At the PBE0-D3(BJ)//ωB97X-D3(BJ) level, neutral loss of NH2 on electron ionization of gaseous WCl(NH2) (products: WCl⁺ + NH2 + 2 e⁻) (remark: not checked against measurements; a ground state's spin is unsure) shows an E_th (thermochemical, 0 K) of 12.09 eV. At the PBE0-D3(BJ)//ωB97X-D3(BJ) level, the polar dissociation of an isolated MoOFCl molecule to MoOCl⁺ and F⁻ by electron impact (remark: not checked against measurements) shows an E_th (thermochemical, 0 K) of 10.62 eV. According to r2SCAN-D4//ωB97X-D3(BJ), the gas-phase dissociative ionization e⁻ + AlMe2Br → AlMe2⁺ + Br + 2 e⁻ (remark: not checked against measurements) has an E_th (thermochemical, 0 K) of 10.79 eV. According to CCSD(T)//ωB97X-D3(BJ), the gas-phase ion-pair formation e⁻ + SiH2(OEt)2 → SiH2(OEt)⁻ + OEt⁺ (rearranged) + e⁻ (remark: not checked against measurements) has an E_th (thermochemical, 0 K) of 10.09 eV. At the B2GP-PLYP-D3(BJ)//ωB97X-D3(BJ) level, the gas-phase ion-pair formation e⁻ + Sb(iPr)Cl2 → SbCl2⁻ + iPr⁺ + e⁻ (remark: not checked against measurements; a ground state's spin is unsure) shows an E_th (thermochemical, 0 K) of 7.79 eV. At the B2GP-PLYP-D3(BJ)//ωB97X-D3(BJ) level, Cl⁻ production by DEA to gas-phase IrF2Cl2 with IrF2Cl as the neutral fragment (remark: not checked against measurements) shows an E_th (thermochemical, 0 K) of -0.97 eV. According to ωB97M-V//ωB97X-D3(BJ), the gas-phase ion-pair formation e⁻ + GeMe2F2 → GeMeF2⁻ + CH3⁺ + e⁻ (remark: not checked against measurements) has an E_th (thermochemical, 0 K) of 10.70 eV. At the r2SCAN-D4//ωB97X-D3(BJ) level, the gas-phase electron-impact dissociative ionization TiF(NH3) + e⁻ → NH3⁺ + TiF + 2e⁻ (remark: not checked against measurements; a ground state's spin is unsure) shows an E_th (thermochemical, 0 K) of 10.94 eV. According to B2GP-PLYP-D3(BJ)//ωB97X-D3(BJ), Br⁻ production by DEA to gas-phase AsO2Br with AsO2 as the neutral fragment (remark: not checked against measurements) has an E_th (thermochemical, 0 K) of -1.16 eV. At the PBE0-D3(BJ)//ωB97X-D3(BJ) level, the gas-phase electron-impact dissociative ionization TiFCl2 + e⁻ → F⁺ + TiCl2 + 2e⁻ (remark: not checked against measurements) shows an E_th (thermochemical, 0 K) of 23.38 eV. According to ωB97M-V//ωB97X-D3(BJ), the gas-phase ion-pair formation e⁻ + VH → V⁺ + H⁻ + e⁻ (remark: not checked against measurements) has an E_th (thermochemical, 0 K) of 8.35 eV. At the r2SCAN-D4//ωB97X-D3(BJ) level, the gas-phase dissociative ionization e⁻ + MoO2(Me-amd)2 → MoO2(Me-amd) + Me-amd⁺ (rearranged) + 2 e⁻ (Me-amd: N,N'-dimethylacetamidinato) (remark: not checked against measurements) shows an E_th (thermochemical, 0 K) of 11.09 eV.